According to r2SCAN, TiO2 (100) (P4_2/mnm, tetragonal) (rutile phase, relaxed 1×1 slab, thickness 18.4 Å, interlayer spacing at the cut 0.50 Å, O termination on both faces, outermost surface O) has an outward displacement from the bulk site of 0.05 Å, a lateral displacement from the bulk site of 0.30 Å, a Bader charge of -1.07 e and a shortest O-Ti distance of 1.837 Å.

According to r2SCAN, a recoiling N atom in AlN (P63mc) (wurtzite structure, bonded to 4 Al, 192-atom cell at 0 K, kicked along [-0.79 -0.21 1 -0.34], 40° from pointing at a bonded neighbour, on a line that passes 1.2 Å from the Al atom 1.5 Å ahead, one trajectory after a recoil of 29.7 eV) (remark: not checked against measurements) has a potential energy over the perfect crystal's (at the trajectory's highest frame) of 23.76 eV.

According to transition-state theory on HSE06-D3(BJ)//r2SCAN+rVV10, the reaction C2H3O2* + H2O → AcOH + OH* at a full inhibitor layer of acetic acid (bound by AcOH + OH* → C2H3O2* + H2O; 5.4 per nm²) on a-Al2O3 slab with 7.2 surface OH per nm² (lateral cell area 1.11 nm², under 10 Pa of gas) (remark: r2SCAN+rVV10 missed its lab check on layers' densities and losses; a higher saddle may lie on the way; one patch of a glass that a learned potential made; the slab has a lower form; the top comes before the co-reactant splits; with estimated vibrations) has a Arrhenius activation energy of the reaction from the adsorbed state (250 °C) of 1.38 eV, a log10 of the rate constant of the reaction from the adsorbed state in s⁻¹ (250 °C) of -0.2, a log10 of the reverse rate constant in s⁻¹ (250 °C) of 12.7 and a log10 of the reaction probability per collision (250 °C) of -9.8.

At the HSE06 on r2SCAN geometries level, an O atom (bonded to 4 In; 3.11 Å from the defect) at an O vacancy holding one H (charge +1; as H on metal; the missing O was bonded to 3 In; nearest metals In at 2.1 Å, In at 2.2 Å, In at 2.3 Å, In at 3.5 Å and In at 3.8 Å) in amorphous InGaZnO_x (In/Ga/Zn molar ratio 10/1/1) (remark: such values missed their lab check; a learned potential made the glass) shows a quadrupole coupling C_Q of ¹⁷O of 1.33 MHz.

According to LAK on r2SCAN geometries, an O atom (bonded to 2 In and 1 Ga; 2.47 Å from the defect) at an O vacancy (charge 0; the missing O was bonded to 1 In and 2 Ga; nearest metals Ga at 1.6 Å, Ga at 1.6 Å, In at 2.1 Å, Zn at 3.2 Å and In at 3.2 Å) in amorphous InGaZnO_x (In/Ga/Zn molar ratio 2/1/1) (remark: such values missed their lab check; a learned potential made the glass) has a quadrupole coupling C_Q of ¹⁷O of 4.88 MHz.

According to G0W0@r2SCAN + r2SCAN relaxation energies, interstitial Ru in monoclinic HfO2 (P21/c) (remark: a lower state may be missing; less sure for a partly filled d or f shell; an unsure finite-size correction; the host's gap may be too narrow; not converged with the cell's size; not checked against measurements) has a transition level above valence band (+3/+2) of 1.91 eV.

According to HISS, an unsaturated Si bond with three Si back-bonds near the SiO2/Si0.75Ge0.25(001) interface, Si0.75Ge0.25 being strained to Si (0.8 Å from interface 2 on the Si0.75Ge0.25 side) (remark: one site in one model; the same calculation in HSE06 failed its lab check on Si and SiC) has an effective correlation energy U (charge 0) of 1.24 eV.

According to rev-vdW-DF2, solid Ag(C10H10F7O2)(PEt3) (C10H10F7O2 has SMILES CC(C)(C)C(=O)C=C([O-])C(F)(F)C(F)(F)C(F)(F)F) (molecular crystal, space group Pbcn, 8 formula units per primitive cell) (remark: this method missed its lab check on differences between like compounds; probably too high, as the crystal has no thermal expansion or disorder; a very soft mode may overstate the entropy and pressure) has a sublimation entropy at 298 K and 1 bar of 274 J/(mol K).

At the transition-state theory on r2SCAN+rVV10 level, the reaction O-H* + Ru(EtCp)2 → O-Ru(EtCp)* + EtCpH (Ru(EtCp)2 = bis(ethylcyclopentadienyl)ruthenium) at a full inhibitor layer of (dimethylamino)dimethyl(octyl)silane (bound by SiMe2(nOct)(NMe2) + H* → SiC10H23* + C2H7N; 0.7 per nm²) on methylated amorphous SiO2 as a model for SiOCH, with 2.8 Si–CH3 nm⁻² and 1.4 OH nm⁻² (lateral cell area 1.45 nm², under 10 Pa of gas) (remark: not checked against measurements; one patch of a glass that a learned potential made; the slab may have a lower form; with estimated vibrations) shows a log10 of the rate constant of desorption of the gaseous product in s⁻¹ (250 °C) of 4.1 and a log10 of the reaction probability per collision (250 °C) of -24.6.

According to r2SCAN+rVV10 with HSE06 band edges, As on S's site in 3R-MoS2 (R3m) (on the 3a site with 3 Mo neighbours at a mean 2.40 Å, with the pure elements as reservoirs) (remark: not checked against measurements) has a formation energy with Fermi level in mid gap of 1.37 eV and a most stable charge with Fermi level in mid gap of -1 e.

According to HSE06 on r2SCAN+rVV10 geometries, polar orthorhombic HfO2 (space group 29) with a cation-site Si fraction of 6.25% (-2% biaxial strain relative to the polar phase's (001) plane, lowest-energy orientation for this phase, one Hf30Si2O64 SQS cell) (remark: not checked against measurements) has a highest filled level relative to the polar Pca21 film's (aligned at the anions) of 0.00 eV and a lowest empty level relative to the polar Pca21 film's (aligned at the anions) of 0.00 eV.

According to unimolecular rate theory on r2SCAN-D4//PBE0-D3(BJ), gaseous CH3C(CH3)C(CH3)CH3 (10 Pa in N2 carrier gas at 100 Pa) (remark: the same calculation in ωB97M-V missed its lab check on main-group rates; faster routes may be missing) has a log10 of the total one-step unimolecular decomposition rate in s⁻¹ (100 °C) of -20.4, a log10 of the total one-step unimolecular decomposition rate in s⁻¹ (200 °C) of -13.4, a log10 of the total one-step unimolecular decomposition rate in s⁻¹ (300 °C) of -8.8, a log10 of the total one-step unimolecular decomposition rate in s⁻¹ (400 °C) of -5.5 and a temperature at which the total one-step unimolecular decomposition rate reaches 0.01 s⁻¹ of 555 °C.